Computed values

[r2SCAN] Hf3Pt12Ga in P4/mmm: DOS at the Fermi level = 0.29 per eV per atom
[r2SCAN] LaMg2GaN in Cmcm: magnitude of the Mg quadrupole coupling constant = 9.78 MHz, frequency of the uppermost Mg NQR line = 2.76 MHz, Ga-site V_zz = 8.95 ×10²¹ V/m², EFG asymmetry parameter η at the Ga site = 0.81, magnitude of the Ga quadrupole coupling constant = 37.0 MHz, frequency of the uppermost Ga NQR line = 20.4 MHz
[r2SCAN+U+rVV10] AgFe2Br6Cl2 in P-1: silver 4d occupation number per atom = 9.6, occupied Ag 4d band centre relative to the VBM = -3.29 eV, iron 3d occupation number per atom = 5.9, occupied Fe 3d band centre relative to the VBM = -5.54 eV, bromine 4p occupation number per atom = 5.4, occupied Br 4p band centre relative to the VBM = -1.81 eV
[r2SCAN+rVV10] LiHg2Cl5 in P1: energy offset between the first and second valence bands = 0.06 eV
[r2SCAN+rVV10] PtTe2F in C2/m: average Bader volume of Pt = 21.6 Å³, average Bader volume of Te = 27.1 Å³, average Bader volume of F = 14.5 Å³
[r2SCAN] Hf3V8In in R3m: cell volume per atom = 16.6 Å3/atom
[r2SCAN] Y2MgZn6 in P-3m1: yttrium 4d occupation number per atom = 2.7, occupied Y 4d band centre relative to E_F = -1.80 eV, zinc 3d occupation number per atom = 10, occupied Zn 3d band centre relative to E_F = -7.44 eV
[r2SCAN] MAX-phase Ti2GeC: interband part of Im ε(ω) at a photon energy of 0.5 eV = 30, interband part of Im ε(ω) at a photon energy of 0.75 eV = 26, interband part of Im ε(ω) at a photon energy of 1 eV = 25, interband part of Im ε(ω) at a photon energy of 1.25 eV = 20, interband part of Im ε(ω) at a photon energy of 1.5 eV = 19, interband part of Im ε(ω) at a photon energy of 2 eV = 18